DFT results

AgIn3SbAsSe2 (Pm) (m/n superlattice, m = 2, n = 2) was studied in r2SCAN, where its mean distance from Sb to its 4 nearest neighbours equals 2.789 Å and its mean distance from As to its 4 nearest neighbours equals 2.658 Å. Rh2BiSbS2 (P21) (m/n superlattice, m = 4, n = 4) was studied in HSE06, where its mean distance from Sb to its 4 nearest neighbours equals 2.567 Å and its mean distance from Bi to its 4 nearest neighbours equals 2.630 Å.